formula, symmetry, case, functional, ΔH relative to Pm-3m [meV atom⁻¹]
SrSnO3 (strontium tin oxide), Cmcm, at 7.5 GPa, DFT-PBE, -46.28